Calculated properties

At the PBEsol level, a Bi atom occupying a Mn lattice site (Bi_Mn) in In2 Mn1 S2 Se2 in Cm (site fraction 1/4) shows a DOS within ~0.4 eV of EF of 0.224 states/eV per atom, an electron spin polarization in an energy window around EF of -6.74 %, a total spin magnetic moment of the cell of 4.859 Bohr magnetons and a max. atomic spin moment ms of 3.936 Bohr magnetons.
According to r²SCAN, a Zr atom occupying a Ti lattice site (Zr_Ti) (site 2 of 2) in Hf1 O8 Ru1 Ti2 in Pmmm (site fraction 1/6) (remark: not the ground state) has a DOS within ~0.4 eV of EF of 0.120 states/eV per atom, an electron spin polarization in an energy window around EF of -97.16 %, a total spin magnetic moment of the cell of 6 Bohr magnetons and a max. atomic spin moment ms of 1.269 Bohr magnetons.
According to r²SCAN, a neutral La vacancy (5-fold site) in La2Sb in P4/nmm (24-atom cell) has a DOS within ~0.4 eV of EF of 1.029 states/eV per atom.
At the optPBE-vdW level, Al2 Au5 Mg1 in Cmmm shows a DOS within ~0.4 eV of EF of 0.257 states/eV per atom and a highest Γ-point phonon frequency of the simulation cell of 264.8 1/cm.
At the PBEsol level, a Ga atom occupying a Fe lattice site (Ga_Fe) in Fe2 O1 S2 Sr1 in Pmmn (Ga doping level: 12.5%) (remark: not the ground state) shows a DOS within ~0.4 eV of EF of 0.545 states/eV per atom, an electron spin polarization in an energy window around EF of -42.66 %, a total spin magnetic moment of the cell of 26.43 Bohr magnetons and a max. atomic spin moment ms of 3.054 Bohr magnetons.
At the SG4 level, C1 Mg1 Ti3 in Pm-3m shows a DOS within ~0.4 eV of EF of 0.657 states/eV per atom.
At the r²SCAN level, Ge2 La2 Pd1 in C2/m shows a DOS within ~0.4 eV of EF of 0.534 states/eV per atom.
According to HSE06, LaZrSi in P4/nmm has a DOS within ~0.4 eV of EF of 0.844 states/eV per atom.